crystal  symmetry  functional  result
CeNi$_{3}$  P6$_{3}$/mmc, #194  DFT-r2SCAN  average Bader charge of Ce 1.21 e; average Bader charge of Ni -0.40 e
monoclinic Bi$_{3}$FeMo$_{2}$O$_{12}$  -  r²SCAN+U  m$_{e}$* (13° from a*) 3.6 m0; m$_{e}$* (13° from [001]) 5.0 m0; m$_{e}$* along b 29 m0